amorphous indium zinc oxide with an atomic In:Zn ratio of 1:1, O atom (bonded to 1 In and 3 Zn at 1.98 to 2.09 Å), pristine, quenched model 4 / r2SCAN with semicore states (remark: such values missed their lab check; a learned potential made the glass; the sign means little, as η is near 1) / electric quadrupole coupling constant C_Q of the O-17 nucleus: 3.18 MHz
the reaction Al(CH3CH(CH2)CH3)3(g) + Rh(CH2CHCH2)(CO)2(g) → RhAl(s) + 3 CH3C(CH2)CH3(g) + 1/2 CH3CHCH2(g) + 1/2 CH2CCH2(g) + 2 CO(g) + 3/2 H2(g) / rev-vdW-DF2 (remark: this method missed its lab check, putting depositions too far uphill) / E_elec(products) − E_elec(reactants): 1.53 eV / Δ_rG at 200 °C, p_i = 1 bar for every gas: -2.80 eV / Δ_rG at 300 °C, p_i = 1 bar for every gas: -3.58 eV / Δ_rG at 400 °C, p_i = 1 bar for every gas: -4.36 eV
CCN on Al-terminated Al3Ta(110) / rev-vdW-DF2 / shortest C–Al bond length between adsorbate and surface: 1.97 Å / shortest C–Ta bond length between adsorbate and surface: 2.47 Å / shortest N–Al bond length between adsorbate and surface: 1.96 Å / carbon–carbon bond length in the adsorbate: 1.34 Å / d_C–N of the adsorbed species: 1.22 Å
amorphous InGaZnO4, O atom (bonded to 2 In, 1 Ga and 1 Zn at 1.89 to 2.20 Å), defect-free, quenched sample 4 / LAK on r2SCAN geometries (remark: such values missed their lab check; a learned potential made the glass) / electric quadrupole coupling constant C_Q of the O-17 nucleus: 2.11 MHz
polar Pca2₁ Hf0.5Zr0.5O2 containing In on 12.5% of cation sites together with compensating O-site vacancies on 3.12% of O sites, cell and ions relaxed to zero stress, single Hf14Zr14In4O62 SQS cell / r2SCAN+rVV10 / cell volume normalised by the number of cation sites: 33.78 Å3 / mean displacement of the anions along the polar axis from the cubic fluorite positions: 0.227 Å
amorphous In-Ga-Zn oxide (In:Ga:Zn = 4:1:1), O atom (of a hydroxyl; neighbours In at 2.18 Å (which has 6 O), In at 2.21 Å (6 O); H at 0.980 Å; 0.98 Å from the defect) at interstitial H (charge -1; as a hydroxyl; nearest metals In at 2.3 Å, Zn at 2.4 Å, In at 2.6 Å, In at 2.7 Å and In at 3.4 Å) / HSE06 on r2SCAN geometries (remark: such values missed their lab check; a learned potential made the glass; it may ionize in a larger cell; metals trap two of the electrons, and in HSE06 such forms are almost never as stable as charge +1; includes a lasting rearrangement of the glass) / electric quadrupole coupling constant C_Q of the O-17 nucleus: -5.38 MHz / EFG asymmetry parameter η: 0.78
m-HfO2 (-111) slab in vacuum (P21/c, 5 cation layers), each surface carrying 1 added NH3 per 44 Å² / one-shot HSE06 on r2SCAN+rVV10 orbitals and geometries (remark: not checked against measurements) / specific surface energy (mean of both faces, relative to the crystal and free NH3 at 0 K): 0.7 J m-2 / E_form from bulk monoclinic P21/c and free molecular NH3 at 0 K: 201.4 meV per cation / total-energy change on adsorption per NH3 added to the pristine slab (negative if stabilizing): -1.059 eV
one Cu adatom on Cu(111) with substitutional Co at x = 0.25 in the first atomic layer / transition-state theory on RPBE with PBEsol's prefactor (remark: not checked against measurements; the added element's arrangement is assumed) / hop frequency per pathway in the easiest direction at 25 °C: 1.8e+10 s⁻¹ / hop frequency per pathway in the easiest direction at 100 °C: 4.6e+10 s⁻¹
methyl-terminated amorphous SiO2 with residual OH (2.8 Si-CH3 and 1.4 OH per nm²), a model of SiOCH, bis(cyclopentadienyl)ruthenium adsorbed on a full inhibitor layer of bis(dimethylamino)dimethylsilane (bound by SiMe2(NMe2)2 + H* → SiC4H12N* + C2H7N; 0.7 per nm²), at a gas pressure of 10 Pa, in a 1.45 nm² simulation cell / transition-state theory on ωB97M-V//r2SCAN+rVV10 (remark: not checked against measurements; one patch of a glass that a learned potential made; the slab may have a lower form; with estimated vibrations) / log10 θ_eq of the intact molecule at 250 °C, neglecting reactions: -6.5
amorphous indium gallium zinc oxide with an atomic ratio of In:Ga:Zn = 3:1:2, O atom (bonded to 2 In and 1 Ga; to 2 In, 1 Ga and 1 Zn without the defect; 3.02 Å from the defect) at an O vacancy (charge +2; the missing O was bonded to 3 In and 1 Zn; nearest metals In at 2.4 Å, In at 2.4 Å, In at 2.4 Å, Zn at 2.9 Å and In at 3.2 Å) / HSE06 on r2SCAN geometries (remark: such values missed their lab check; a learned potential made the glass) / electric quadrupole coupling constant C_Q of the O-17 nucleus: -3.27 MHz
amorphous indium gallium oxide with an atomic In:Ga ratio of 1:5, O atom (bonded to 1 In and 2 Ga; 3.40 Å from the defect) at an O vacancy (charge +2; the missing O was bonded to 3 Ga; nearest metals Ga at 2.1 Å, Ga at 2.6 Å, Ga at 2.7 Å, Ga at 3.1 Å and Ga at 3.4 Å) / HSE06 on r2SCAN geometries (remark: such values missed their lab check; a learned potential made the glass; includes a lasting rearrangement of the glass) / electric quadrupole coupling constant C_Q of the O-17 nucleus: 6.26 MHz
Ge(110), with one H on each top Ge atom, etch step (*Ge)(*GeH)2GeH + HBr(g) → (*Ge)(*GeH)GeHBr + *GeH2 (HBr breaking the Ge-Ge chain bond), 1.36 nm² cell / r2SCAN+rVV10 (remark: its k-points omit Γ, so the gap may be too wide) / HOMO level of the slab before the etch step (E_vac = 0): -4.97 eV / position of the slab's lowest empty level prior to reaction, with the vacuum level set to zero: -2.84 eV
wurtzite GaN, point defect Ni_Ga, charge 0, spin 3/2, about C3v symmetry, nucleus: N with 1 Ni at 1.95 Å and 3 Ga at 1.95 Å, 1.95 Å from the atom with the most spin, mean of 4 alike / HSE06 / l = 1 component of the spin population in the atom's PAW sphere: 0.143 electrons
the gas-phase dissociative electron attachment e⁻ + MgCp(NCO) → MgCp + NCO⁻ / ωB97M-V//ωB97X-D3(BJ) (remark: not checked against measurements) / thermodynamic energy threshold E_thr at 0 K: 1.44 eV
process GeH2I2(g) + e⁻ → GeH2I(g) + I⁺(g) + 2e⁻ / CCSD(T)//ωB97X-D3(BJ) (remark: not checked against measurements) / thermodynamic energy threshold E_thr at 0 K: 12.93 eV
TiN (Fm-3m), Zn diffusion via vacancies, substitutional on the N site, paired with V_N / optB86b-vdW on r2SCAN geometries (remark: not checked against measurements) / vacancy–solute binding energy, positive for attraction: -0.01 eV
gaseous 2-C4F6, name: hexafluoro-2-butyne / binary-encounter-Bethe (BEB) theory on Hartree-Fock orbitals with an ωB97M-V threshold (remark: not checked against measurements) / total electron impact ionisation cross-section at 200 eV: 10.0 Å² / total electron impact ionisation cross-section at 500 eV: 6.70 Å² / total electron impact ionisation cross-section at 1000 eV: 4.29 Å²
electron-attachment-induced SiH3 loss from gas-phase Si(SiH3)F3 giving SiF3⁻ / ωB97M-V//ωB97X-D3(BJ) (remark: not checked against measurements) / thermodynamic energy threshold E_thr at 0 K: 1.06 eV
CH3CHOH adsorbed on Ir(111) precovered with 11.6 F per nm², 1.03 nm² cell / rev-vdW-DF2 / Bader charge on the adsorbate (net): 0.28 e / ΔΦ_ads: -0.96 eV / highest harmonic vibrational frequency of the adsorbate: 3030 cm-1
CpH adsorbed on bare Ru(0001), coverage 0.99 per nm², intact / rev-vdW-DF2 / shortest bond from adsorbate C to surface Ru: 2.18 Å
β-Si3N4(0001) with 6.0 NH2 and 6.0 NH per nm², band of the scissor of NH2 bonded to Si (2 modes per cell) at the reacting site before the step N-H* + SiMe2(NMe2)2 → N-SiMe(NMe2)2* + CH4, 1.5 nm² cell / r2SCAN+rVV10 (remark: such values missed their lab check in r2SCAN+rVV10) / harmonic wave number of the lowest-energy mode in the band: 1525 cm-1 / maximum harmonic wavenumber among the band's modes: 1530 cm-1
the gas-phase reaction Sb(NEt2)3 → SbH(NEt2)2 + EtN=CHMe / PBE0-D3(BJ) (remark: not checked against measurements) / molar enthalpy of reaction, Δ_rH_m, at 298 K: 93.7 kJ mol⁻¹ / entropy of reaction at 298 K and 1 bar: 203 J/(mol K)
amorphous gallium zinc oxide with an atomic Ga:Zn ratio of 1:1, Ga atom (with a share of the trapped electrons; neighbours O at 1.80, 1.88 and 1.90 Å; nearest metal Zn at 2.56 Å; 1.65 Å from the defect) at an O vacancy (charge 0; the missing O was bonded to 1 Ga and 3 Zn; nearest metals Zn at 1.5 Å, Ga at 1.7 Å, Zn at 1.8 Å, Zn at 2.5 Å and Ga at 3.3 Å) / r²SCAN (remark: such values missed their lab check; a learned potential made the glass; the sign means little, as η is near 1) / ⁷¹Ga quadrupolar coupling constant C_Q: 17.5 MHz / EFG asymmetry parameter η: 0.94
gas-phase reaction Zn(iPrCp)2 → Zn(iPrCp) + iPrCp / a collision-limit estimate on PBE0-D3(BJ) (remark: not checked against measurements) / upper-bound log10 k(p→∞) at 200 °C, with k in s⁻¹: -5.3 / upper-bound log10 k(p→∞) at 300 °C, with k in s⁻¹: -0.6 / upper-bound log10 k(p→∞) at 400 °C, with k in s⁻¹: 2.8
(110) facet of MgF2, reaction Mg(CH3)* + F* + CH4(g) → Mg(CH3)2* + HF(g) at a top Mg atom (originally bonded to 5 F), surface unit cell of 1.58 nm² / rev-vdW-DF2//r2SCAN+rVV10 (remark: not checked against measurements; a state may be metastable) / reaction energy for uptake of the ligand: 3.57 eV
amorphous In-Ga-Zn oxide (In:Ga:Zn = 4:2:3), O atom (bonded to 2 In and 2 Ga; 3.68 Å from the defect) at an O vacancy holding one H (charge -1; as H on metal; the missing O was bonded to 3 In and 1 Zn; nearest metals In at 1.9 Å, In at 2.2 Å, In at 2.2 Å, In at 2.4 Å and Zn at 2.9 Å) / LAK on r2SCAN geometries (remark: such values missed their lab check; a learned potential made the glass; it may ionize in a larger cell; metals trap two of the electrons, and in HSE06 such forms are almost never as stable as charge +1) / electric quadrupole coupling constant C_Q of the O-17 nucleus: 1.59 MHz
the aqueous reaction SiHF3 + H2O → SiF3(OH) + H2, undissociated molecules at 1 mol/L in pure water, no explicit solvent / DLPNO-CCSD(T)/CBS//B3LYP-D4 plus ωB97M-V/SMD solvation (remark: checked against only a few measurements) / reaction free energy at 25 °C: -85.4 kJ mol⁻¹
CuAl2 (I4/mcm), hydrogen displaced off-center from the copper lattice site / r2SCAN + defect scattering theory (remark: not checked against measurements) / direction-averaged residual resistivity per atomic percent in the dilute limit: 4.04 μΩ cm per at.% / dρ_0,a/dc (c → 0): 4.30 μΩ cm per at.% / c-axis residual resistivity per atomic percent in the dilute limit: 3.51 μΩ cm per at.%
Ag (Fm-3m), freestanding (111) thin film (t = 0.47 nm), 2-monolayer film, J ∥ [10-1], 300 K / RPBE on rescaled r2SCAN geometries (remark: not checked against measurements) / G_ball/W: 5.78 G₀/nm / ballistic Landauer conductance per cross-sectional area G/A: 0.922 ×10¹⁵ S/m² / specific ballistic conductance (G/A) divided by its bulk value: 1.06 / conductivity ratio σ/σ_bulk assuming equal, constant relaxation times: 1.04
pair of neutral Li and S atoms in vacuum, lowest electronic state found, relative to the separated-atom limit / scalar-relativistic PBE0 (remark: not checked against measurements) / energy relative to the separated atoms at R = 0.25 Å: 805.4 eV / energy relative to the separated atoms at R = 0.3 Å: 568.6 eV / energy relative to the separated atoms at R = 0.35 Å: 408.6 eV / energy relative to the separated atoms at R = 0.4 Å: 296.7 eV / energy relative to the separated atoms at R = 0.45 Å: 217.5 eV / energy relative to the separated atoms at R = 0.5 Å: 161.3 eV
AuAl2 (Fm-3m), chlorine trapped by the gold vacancy, chlorine with 8 Al in its first coordination shell / PBEsol on rescaled r2SCAN geometries (remark: not checked against measurements) / vacancy trapping energy of interstitial chlorine neglecting zero-point energy (positive when trapping is favorable): 2.54 eV
6-cation-layer free-standing (100) slab of C2/m θ-Al2O3, 2×1 slab with HF adsorbed on both sides, 3 per 33 Å² on each, indexed to a 11.8 × 2.9 × 5.6 Å cell / r2SCAN on r2SCAN+rVV10 geometries (remark: not checked against measurements; some molecules are loosely bound and turn easily; sensitive to the arrangement of H) / absolute electrostatic potential energy difference between the vacuum regions on either side of the slab: 0.00 eV